First-principles data

| Crystal | Space group | Method | Result | expt. |
|---|---|---|---|---|
| CuSeCl | C2/m | r2SCAN+rVV10 | crystal density 4.29 g cm⁻³; energy of cohesion 3.09 eV/atom; DOS at E<sub>F</sub> 0.461 per eV per atom | - |
| Ni<sub>5</sub>PdGaTe<sub>2</sub> | I4mm | DFT-PBEsol | crystal density 8.86 g cm⁻³; DOS at E<sub>F</sub> 0.50 per eV per atom | - |
| HgU2O7 | R3m | r2SCAN+D4 | crystal density 10.26 g cm⁻³; E<sub>compound</sub> − E<sub>competing</sub> phases 35 meV atom⁻¹ | - |
| Li<sub>2</sub>LaGeN<sub>2</sub> | P2<sub>1</sub>/m | r2SCAN+rVV10 | crystal density 4.87 g cm⁻³; energy of cohesion 4.35 eV/atom; DOS at E<sub>F</sub> 0.08 per eV per atom | - |
| LuBi<sub>2</sub>ReO<sub>8</sub> | Cm | DFT-r2SCAN | crystal density 6.48 g cm⁻³; energy of cohesion 5.20 eV/atom | - |
| LiLaSi | P4/nmm | rev-vdW-DF2 | crystal density 4.32 g cm⁻³; E<sub>compound</sub> − E<sub>competing</sub> phases 14 meV atom⁻¹; DOS at E<sub>F</sub> 0.35 per eV per atom | - |
| Pd<sub>5</sub>AgP | P4/mmm | DFT-r2SCAN | crystal density 10.42 g cm⁻³; E<sub>compound</sub> − E<sub>competing</sub> phases 6 meV atom⁻¹; energy of cohesion 4.15 eV/atom; DOS at E<sub>F</sub> 0.38 per eV per atom | - |
| Au<sub>2</sub>Se | R-3m | r2SCAN+rVV10 | crystal density 10.32 g cm⁻³; E<sub>compound</sub> − E<sub>competing</sub> phases 166 meV atom⁻¹; energy of cohesion 3.34 eV/atom | - |
| KBaGeP<sub>2</sub> | Fmmm | r2SCAN+rVV10 | crystal density 3.45 g cm⁻³; E<sub>compound</sub> − E<sub>competing</sub> phases 20 meV atom⁻¹; energy of cohesion 3.62 eV/atom | - |
| SbOF | R3 | PBE+D3 | crystal density 4.39 g cm⁻³ | - |
| BaZn<sub>2</sub> | Imma | r2SCAN+rVV10 | crystal density 5.92 g cm⁻³; E<sub>compound</sub> − E<sub>competing</sub> phases 21 meV atom⁻¹; energy of cohesion 2.07 eV/atom; DOS at E<sub>F</sub> 0.54 per eV per atom | - |
| Li2NiH4 | P4/mmm | DFT-r2SCAN | crystal density 2.24 g cm⁻³; E<sub>compound</sub> − E<sub>competing</sub> phases 30 meV atom⁻¹; energy of cohesion 2.76 eV/atom; DOS at E<sub>F</sub> 0.08 per eV per atom | - |
| OsSbP | P21/c | r2SCAN+rVV10 | crystal density 10.62 g cm⁻³; energy of cohesion 5.24 eV/atom | - |
| Zr<sub>2</sub>Re<sub>4</sub>Os<sub>3</sub> | Immm | DFT-r2SCAN | crystal density 17.33 g cm⁻³; E<sub>compound</sub> − E<sub>competing</sub> phases 374 meV atom⁻¹; energy of cohesion 7.28 eV/atom; DOS at E<sub>F</sub> 0.59 per eV per atom | - |
| Ti<sub>3</sub>N<sub>3</sub>ICl<sub>2</sub> | Pmmm | optB86b-vdW | crystal density 4.00 g cm⁻³; DOS at E<sub>F</sub> 0.175 per eV per atom | - |
| YReC | P4<sub>2</sub>/mmc | r2SCAN+rVV10 | crystal density 9.51 g cm⁻³; E<sub>compound</sub> − E<sub>competing</sub> phases 396 meV atom⁻¹; energy of cohesion 6.75 eV/atom; DOS at E<sub>F</sub> 0.64 per eV per atom | - |
| KHgAs | P6<sub>3</sub>/mmc | DFT-r2SCAN | crystal density 5.83 g cm⁻³; E<sub>compound</sub> − E<sub>competing</sub> phases -43 meV atom⁻¹; energy of cohesion 1.85 eV/atom; DOS at E<sub>F</sub> 0.03 per eV per atom | - |
| Zn3WN4 | I-42m | DFT-r2SCAN | crystal density 7.46 g cm⁻³; E<sub>compound</sub> − E<sub>competing</sub> phases 11 meV atom⁻¹; energy of cohesion 4.35 eV/atom | - |
| R-phase BiFeO<sub>3</sub> | - | r2SCAN+U | crystal density 8.29 g cm⁻³; E<sub>compound</sub> − E<sub>competing</sub> phases 4 meV atom⁻¹ | density 8.39 g/cm³ (polycrystal, X-ray) |
| SbP | R3m | DFT-r2SCAN | crystal density 5.34 g cm⁻³; E<sub>compound</sub> − E<sub>competing</sub> phases 97 meV atom⁻¹; energy of cohesion 2.87 eV/atom; DOS at E<sub>F</sub> 0.08 per eV per atom | - |
| InSeBr | P21/m | r2SCAN+rVV10 | crystal density 5.35 g cm⁻³; energy of cohesion 3.09 eV/atom | InSeBr (CdCl2 type, R-3m): density 5.11 g/cm³ (experimental density, not X-ray) |
| KCo<sub>2</sub>As<sub>2</sub> | I4/mmm | DFT-r2SCAN | crystal density 5.33 g cm⁻³; E<sub>compound</sub> − E<sub>competing</sub> phases -53 meV atom⁻¹; energy of cohesion 3.58 eV/atom; DOS at E<sub>F</sub> 0.36 per eV per atom | - |
| CaMgNiAl<sub>2</sub>Si | Cmcm | DFT-r2SCAN | crystal density 3.19 g cm⁻³; energy of cohesion 3.76 eV/atom; DOS at E<sub>F</sub> 0.435 per eV per atom | - |
| AlHfF7 | Cmme | DFT-r2SCAN | crystal density 5.54 g cm⁻³; E<sub>compound</sub> − E<sub>competing</sub> phases 38 meV atom⁻¹; energy of cohesion 5.74 eV/atom | - |